According to GGA-PBE, alpha-tungstia (P4/ncc, no. 130) ((100) plane strained biaxially by +3%) (remark: doubtful) has a mh* (harmonic average over directions) of 1.613 m_e.
According to GGA-PBEsol, Ca2TiSnO6 (calcium titanium tin oxide) (P4/mmm, no. 123) (at the lattice parameters of Pb2TiSnO6) (remark: doubtful) has a mh* (harmonic average over directions) of 1.203 m_e.
According to GGA-PBE, BNT (C2/m, no. 12) ((100) plane strained biaxially by -1%) (remark: doubtful) has a mh* (harmonic average over directions) of 1.514 m_e.
At the PBE+D3(BJ) level, Mo4S4SeTe3 (Cm) (-0.8% biaxial strain in the (100) plane) (remark: doubtful) shows a mh* (harmonic average over directions) of 1.767 m_e.